First-principles data

At the SevenNet-l3i5 (machine-learned potential) level, neutral Se on the S site (site 2 of 4) in Zn₃Be₂S₄Se in R3m, no. 160 (40-atom simulation cell, with respect to the elemental phases) shows a defect formation energy of 0.52 eV.
According to PW91, In on the Sn site in PbSnGe₂ in Pmm2, no. 25 (25% In substitution) has a density of electronic states g(E) within roughly 0.4 eV on either side of the Fermi level of 0.236 states/eV per atom.
According to DFT (LDA), Sb substituting for Si (next to 1 Co and 3 Ni) in Co2NiSi6 in P-3m1 (1 in 24) (remark: doubtful: it includes the strain energy of another functional's geometry) has an energy of substitution of 2.08 eV.
According to DFT (PBEsol), a neutral Se interstitial in Cu2CdSiSe4 in I-4 (32-atom cell) has a greatest distance moved by any host atom of 0.961 Å.
At the HSEsol level, Cd3Se2Te in P3m1 shows a computed minimum direct energy gap of 0.875 eV.
Experimentally, GaP (F-43m) has a smallest direct gap of 2.78 eV (zincblende, 300 K, at zone centre). At the HSE06@PBE level, zinc-blende GaP in F-43m shows a computed minimum direct energy gap of 2.773 eV.
According to hybrid DFT (HSE06), the (112̄0) GaInSb₂ surface in P3m1, no. 156 (t_film = 4.5 Å) has an ionization energy of 5.45 eV.
At the DFT (PBEsol) level, IrMoO₄ in P2₁/c, no. 14 shows a magnetic moment per atom of 0.16 Bohr magnetons per atom.
At the LAK level, a sheet of Sc₂Ge₂S₅ in P3̄m1, no. 164 (1L) shows an electron affinity (EA) of 4.75 eV.
At the DFT (PBEsol) level, Ti on the Nb site in NbTaNaKO₆ in Pmmm, no. 47 (1 in every 4 substituted) shows a cell parameter a of 3.959 Å, a unit cell dimension b of 5.597 Å, a unit-cell edge length c of 5.604 Å, a ⟨d⟩ from the doped site to its 6 NNs of 1.975 Å and a change in average atomic volume of -0.555 %.
According to PBE+D3(BJ), SnSSe in P3̄m1, no. 164 has a computed minimum direct energy gap of 1.154 eV.
According to DFT (LDA), the (0001) t-Te surface (t_film = 11.9 Å) has an E_surf of 0.39 J/m^2.